DFT results

r2SCAN meta-GGA run on amorphous InGaZnO4, O atom (bonded to 2 Ga and 1 Zn; 2.72 Å from the defect) at an O vacancy (charge 0; the missing O was bonded to 1 In, 2 Ga and 1 Zn; nearest metals Ga at 1.5 Å, Ga at 1.7 Å, Zn at 2.2 Å, In at 2.4 Å and Ga at 3.5 Å) (remark: such values missed their lab check; a learned potential made the glass) finished: ¹⁷O quadrupole coupling C_Q (eQV_zz/h) = 5.93 MHz, asymmetry parameter of the nuclear quadrupole interaction = 0.69
HSE06 (partly with r2SCAN force constants) + T-matrix and Boltzmann transport run on wurtzite gallium(III) nitride, antimony substitutional on gallium (SbGa), BTE-RTA at 300 K, neutral defect density of 1e20 cm^-3 (remark: the same calculation in r2SCAN missed its lab check) finished: frequency at which the cumulative κL reaches 50% of its total = 1.8 THz, phonon mean free path (MFP) at which cumulative κ reaches 50% of the total = 630 nm
DFT (PBEsol) run on wurtzite-type GaN with calcium substituted on 16.7% and silicon on 16.7% of the cation sites, (0001)-oriented film at -2% biaxial strain, single Ga32Ca8Si8N48 special quasirandom structure, monodomain (remark: not checked against measurements) finished: stress-form piezoelectric constant (e31) = -0.63 C m⁻², stress-form piezoelectric constant (e15) = -0.45 C m⁻², effective thin-film piezoelectric coefficient e31,f = -0.76 C m⁻²
ωB97M-V//ωB97X-D3(BJ) run on gas-phase dissociative ionization e⁻ + Ta(CH2Ph)Cl4 → TaCl4⁺ + CH2Ph + 2 e⁻ (remark: not checked against measurements) finished: thermodynamic threshold (T = 0 K) = 9.24 eV
B2GP-PLYP-D3(BJ)//ωB97X-D3(BJ) run on gas-phase EI fragmentation VO2Cl + e⁻ → [VO2]⁺ + Cl + 2e⁻ (remark: not checked against measurements) finished: thermodynamic threshold (T = 0 K) = 12.60 eV
rev-vdW-DF2 run on RhCl(CO)2* dissociation to Rh(CO)2* + Cl* on B/Rh(111) with 23.8 B atoms/nm², surface cell area 1.01 nm² (remark: this method missed its lab check on clean surfaces' barriers; the surface itself rearranges; an adsorbed state may be short-lived; it may split as it lands; the layer has a lower arrangement that the search missed; the barrier may be too high, as the path starts above the reactants' lowest state; the saddle has no imaginary mode on a rigid slab; the layer rearranges into a lower form than its reference) finished: Ea from the adsorbed reactant = 0.41 eV
RPBE run on tetragonal molybdenum disilicide, germanium substitutional on molybdenum (GeMo) (remark: not checked against measurements) finished: lowest principal value of the force dipole tensor (positive when it dilates the crystal) = 8.1 eV, intermediate eigenvalue of the elastic dipole tensor (positive for lattice expansion) = 12.9 eV, largest principal value of the elastic dipole tensor (positive for lattice expansion) = 12.9 eV
r2SCAN+rVV10 run on polar Pca2_1 ZrO2(001) slab between two RuAl(110) electrodes held at the same potential, 8 cation planes thick, CsCl-type RuAl strained to fit the film, abrupt single-domain model, polarization counted from cubic fluorite, at the interface that the polarization points toward (remark: not checked against measurements) finished: height of the first electrode layer above the film's outermost cations = 2.43 Å, vertical buckling in the electrode's terminating layer at the interface = 0.46 Å, area-normalized Bader charge of the adjacent half-electrode = -0.06 e/nm², mean Bader charge on the outermost oxygen atoms of the film = -1.34 e, maximum height of the film's O atoms above its outermost cation plane = 0.75 Å
HSE06 (partly with r2SCAN force constants) + T-matrix and Boltzmann transport run on MgO (Fm-3m), Na on Mg's site, charge -1, no free-carrier scattering, 1e20 defects/cm³ (remark: the same calculation in r2SCAN missed its lab check on dopants that give free carriers) finished: lattice thermal conductivity κL at 300 K in the mass-only approximation for defect scattering = 54.8 W/(m K)
LAK on r2SCAN geometries run on a-InGaO (In:Ga = 3:1), O atom (bonded to 3 In and 1 Ga; 3.06 Å from the defect) at an O vacancy (charge +2; the missing O was bonded to 1 In and 2 Ga; nearest metals Ga at 2.0 Å, Ga at 2.1 Å, In at 2.2 Å, Ga at 3.2 Å and In at 3.2 Å) (remark: such values missed their lab check; a learned potential made the glass) finished: ¹⁷O quadrupole coupling C_Q (eQV_zz/h) = -2.49 MHz
PBEsol ΔSCF on r2SCAN+rVV10 geometries run on H/Si(111) (1 ML, one H on each top Si), Cl atom (in ClF, which has no bond to the surface; bonded to F) of reacted ClF3 (split into ClF (with no bond to the surface) and 2 × F (on Si)), surface concentration Γ = 0.87 nm⁻² (remark: other products may be lower; less sure, as electrons probably drifted into a level that the hole pulls down; a charge-transfer final state, so the main line may lie higher) finished: Cl 2p3/2 binding energy (referenced to the vacuum level of the adsorbate-free surface, calibrated to one measured line) = 204.23 eV
LAK on r2SCAN geometries run on a-InGaO (In:Ga = 1:2), O atom (bonded to 2 In and 2 Ga at 2.05 to 2.17 Å), undefected host, quenched structure no. 1 (remark: such values missed their lab check; a learned potential made the glass) finished: ¹⁷O quadrupole coupling C_Q (eQV_zz/h) = -2.33 MHz
ωB97M-V//ωB97X-D3(BJ) run on gaseous Ir(acac)(CO)⁺, cation of: (acetylacetonato)(carbonyl)iridium finished: ground state multiplicity M = 2
rev-vdW-DF2//r2SCAN+rVV10 run on clean Pt(111), HfCl4 adsorbed on a full inhibitor layer of (dimethylamino)trimethylsilane (bound by SiMe3(NMe2) → SiC5H14N* + ½ H2; 1.8 per nm²), less one molecule per cell,, 1.67 nm² supercell (remark: not checked against measurements) finished: adsorption energy for molecular (undissociated) adsorption, negative if favorable = -2.09 eV
ωB97X-D3(BJ) run on gaseous Ru(Si(OSiH3)3)(C2H5)(CH3)Cp(CO) finished: molecular dipole moment = 3.56 D
r2SCAN with HSE06 band edges run on β-silicon nitride (P6_3/m), iridium substitutional on silicon (IrSi) (remark: spin-orbit coupling matters here, and is left out; less sure for a partly filled d or f shell; an unsure finite-size correction; the host's gap may be too narrow) finished: transition level ε(3-/-) measured from the VBM = 3.90 eV, transition level ε(3-/-) measured down from the CBM = 1.87 eV, transition level ε(4-/3-) measured from the VBM = 4.29 eV, transition level ε(4-/3-) measured down from the CBM = 1.48 eV